First-principles data

Q: What does HSE06 hybrid DFT give for Al2S3 (space group Imm2, No. 44) (using the Al2Se3 cell parameters)?
A: The calculated electronic band gap is 3.25 eV.
In the lab, unstrained Al2S3 (α, P61) shows a band gap of 4.1 eV (300 K).

Q: What does DFT (PBEsol) give for ZnHfO3 (space group R-3)?
A: The bulk modulus B is 169 GPa.

Q: What does DFT-LDA give for Ti3Rh5 (space group P4/mmm, No. 123) (remark: doubtful: it includes the strain energy of another functional's geometry)?
A: The formation energy per atom is -0.63 eV/atom.

Q: What does PET-OMat-S+D3(BJ) (machine-learned potential) give for Au2InGaSe4 (space group I-4) (remark: without LO-TO splitting)?
A: The ω_max(Γ) is 226 1/cm.

Q: What does HSE06 hybrid DFT give for CaSnO3 (space group R-3)?
A: The calculated smallest valence-to-conduction band gap at the same k-point is 5.145 eV.

Task: estimate the HSE06 hybrid DFT result for MgTiCuZn (space group F-43m, No. 216).
Answer: lowest ω_opt(Γ) (< 0 if imaginary) 127.7 1/cm

Q: What does HSE06 hybrid DFT give for YLuZnIn (space group I-4m2)?
A: The density of states within about 0.4 eV of the Fermi energy is 0.496 states/eV per atom, the highest zone-center phonon frequency of the computed cell is 183.1 1/cm and the energy relative to the composition-weighted average of Y2ZnIn and Lu2ZnIn in their Fm-3m forms is 0.367 meV per atom.

Task: estimate the DFT (PBEsol) result for D1a WNi4 (uniaxial [100] strain of +2%).
Answer: lowest ω_opt(Γ) (< 0 if imaginary) 178.6 1/cm

Task: estimate the DFT (PBEsol) result for Na2LiRhCl6 (space group R3, No. 146) (+1.6% strain along [0001], no Poisson relaxation).
Answer: static relative permittivity 5.9

Task: estimate the HSE06 hybrid DFT result for RbPtO6Br (space group P312, No. 149).
Answer: calculated smallest valence-to-conduction band gap at the same k-point 3.082 eV

Q: What does r2SCAN meta-GGA give for RbNiSbF6 (space group P3, No. 143)?
A: The net magnetic moment μ is 0.22 μ_B/atom.

Q: What does PBEsol+DMFT give for Pd5InP (space group P4/mmm, No. 123) (using the Ni5InP cell parameters)?
A: The largest screened d-shell local moment in the paramagnetic phase is 0.000 μ_B, the largest instantaneous d-shell magnetic moment is 0.729 μ_B and the mass enhancement m*/m is 1.016.

Q: What does HSE06 hybrid DFT give for Nb3ZnPt4 (space group I4/mmm)?
A: The bulk modulus B is 240 GPa.

Task: estimate the r2SCAN meta-GGA result for NbVN2 (space group P3m1, No. 156).
Answer: ρ(300 K) 86.8 micro-ohm cm

Q: What does SCAN give for InGa3P3As (space group Amm2) (-0.5% uniaxial strain along [001])?
A: The calculated smallest valence-to-conduction band gap at the same k-point is 1.131 eV.

Task: estimate the r²SCAN+rVV10 result for Hg5Sn3Se8 (space group R-3m, No. 166).
Answer: density of states within about 0.4 eV of the Fermi energy 0.285 states/eV per atom